According to LDA+U, ZnScRbBr3Cl3 (P1) (remark: doubtful: it includes the strain energy of another functional's geometry) has an E_mix (ref. RbScZnBr6 and RbScZnCl6, both P312) of 0.151 meV/atom.

At the B1WC level, ZnScRbBr4Cl2 (C2) (remark: doubtful: it includes the strain energy of another functional's geometry) shows an E_mix (ref. RbScZnBr6 and RbScZnCl6, both P312) of 0.647 meV/atom.